[r2SCAN] monoclinic zirconia (P2₁/c), (Y_Zr + Y_Zr) complex, charge state 0 (remark: such values missed their lab check, which had only other elements): initial-state shift in Zr 3d core-electron binding energy (ΔCEBE) from its perfect-crystal value, for a single atom 4.2 Å from the defect center = 0.20 eV, initial-state shift in Zr 3d core-electron binding energy (ΔCEBE) from its perfect-crystal value, for a single atom 4.5 Å from the defect center = -0.01 eV, initial-state shift in Zr 3d core-electron binding energy (ΔCEBE) from its perfect-crystal value, for a single atom 4.6 Å from the defect center = -0.01 eV
[r2SCAN] ordered Hf₀.₅Zr₀.₅O₂ (Pc), (Ga_Hf + C_O) complex, polar o-phase, (001) planes stacked Hf/Zr/Hf/Zr, q = +1, O site with 2 × d(Hf–O) of 2.12–2.24 Å and 2 × d(Zr–O) of 2.15–2.26 Å (remark: such values missed their lab check, which had only other elements): initial-state shift in Zr 3d core-electron binding energy (ΔCEBE) from its perfect-crystal value, for a single atom 2.8 Å from the defect center = -0.34 eV, initial-state shift in Hf 4f core-electron binding energy (ΔCEBE) from its perfect-crystal value, for a single atom 3.1 Å from the defect center = 0.07 eV, initial-state shift in Zr 3d core-electron binding energy (ΔCEBE) from its perfect-crystal value, for a single atom 3.2 Å from the defect center = 0.04 eV, initial-state shift in Zr 3d core-electron binding energy (ΔCEBE) from its perfect-crystal value, for a single atom 3.5 Å from the defect center = 0.13 eV, initial-state shift in Zr 3d core-electron binding energy (ΔCEBE) from its perfect-crystal value, for a single atom 3.6 Å from the defect center = 0.49 eV, initial-state shift in Zr 3d core-electron binding energy (ΔCEBE) from its perfect-crystal value, for a single atom 5.5 Å from the defect center = 0.37 eV